Calculated properties

Calculations on tetragonal MgInSn in I4mm with r²SCAN yield a shortest Mg–Sn distance of 3.15 angstrom and a shortest Mg–In distance of 3.17 angstrom. With r²SCAN, we obtain for orthorhombic La2Ir3Al5 in Ibam a shortest Ir–Al distance of 2.50 angstrom and a shortest La–Al distance of 3.12 angstrom. Calculations on orthorhombic SrS2 in Immm with r2SCAN+rVV10 yield a NN S–S separation of 2.11 angstrom and a shortest Sr–S distance of 3.05 angstrom. Calculations on La4In in P21/c with r²SCAN yield a NN La–La separation of 3.30 angstrom and a shortest La–In distance of 3.35 angstrom. With r2SCAN+U, we obtain for monoclinic TlMn2O4 in C2/c a shortest Mn–O distance of 1.95 angstrom and a shortest Tl–O distance of 2.18 angstrom. Calculations on monoclinic MgCd2RuO6 in P21/c with r²SCAN yield a shortest Ru–O distance of 1.91 angstrom, a shortest Mg–O distance of 2.06 angstrom and a shortest Cd–O distance of 2.24 angstrom. Calculations on monoclinic Ti5Ta2Nb5 in C2/m with r²SCAN yield a NN Nb–Nb separation of 2.78 angstrom, a shortest Ta–Nb distance of 2.78 angstrom, a shortest Ti–Nb distance of 2.80 angstrom and a NN Ti–Ti separation of 2.83 angstrom. With r²SCAN, we obtain for orthorhombic CaMg4Ir in Pmma a shortest Mg–Ir distance of 2.62 angstrom and a shortest Ca–Ir distance of 2.97 angstrom. Calculations on LiSrIrF6 in P312 with r²SCAN yield a shortest Ir–F distance of 2.01 angstrom, a shortest Li–F distance of 2.04 angstrom and a shortest Sr–F distance of 2.42 angstrom. With r²SCAN, we obtain for monoclinic Rb3AmO4 in P2/c a shortest Am–O distance of 2.06 angstrom and a shortest Rb–O distance of 2.69 angstrom. Calculations on CuCoO2 delafossite with r2SCAN+U yield a shortest Cu–O distance of 1.84 angstrom and a shortest Co–O distance of 1.91 angstrom. Calculations on Ag5Zn2F12 in C2/m with r²SCAN yield a shortest Zn–F distance of 1.99 angstrom and a shortest Ag–F distance of 2.13 angstrom. With r2SCAN+rVV10, we obtain for orthorhombic LuBi3O4Cl4 in Amm2 a shortest Bi–O distance of 2.25 angstrom, a shortest Lu–O distance of 2.25 angstrom, a shortest Lu–Cl distance of 2.88 angstrom and a shortest Bi–Cl distance of 3.04 angstrom. Calculations on BaSrCa in P3m1 with r²SCAN yield a NN Ba–Ba separation of 4.09 angstrom, a NN Ca–Ca separation of 4.09 angstrom and a NN Sr–Sr separation of 4.09 angstrom. Calculations on monoclinic Na3ScPa2Te6 in C2/m with r2SCAN+rVV10 yield a shortest Sc–Te distance of 2.99 angstrom, a shortest Pa–Te distance of 3.10 angstrom and a shortest Na–Te distance of 3.15 angstrom. With r2SCAN+U+rVV10, we obtain for monoclinic (NH4)2Co(SO4)2·6H2O in P21/c a shortest H–O distance of 0.98 angstrom, a shortest N–H distance of 1.02 angstrom, a shortest S–O distance of 1.47 angstrom and a shortest Co–O distance of 2.08 angstrom.